InGaZnO$_{4}$ in a low-density amorphous state at 4.75 g/cm³, Ga atom (bonded to 4 O at 1.81 to 1.90 Å) (the lower in coupling of 2 such), defect-free, melt-quenched sample 8 by HSE06 on r2SCAN geometries (remark: such values missed their lab check; a learned potential made the glass) => ⁷¹Ga QCC (C_Q) 13.6 MHz